crystal	symmetry	system	functional	remark	defect formation energy [eV]
In2GaP2Sb	P3m1	neutral P vacancy (site 4 of 4), 36-atom cell, from the pure elements	DFT (PBE)	doubtful: it includes the strain energy of another functional's geometry	2.09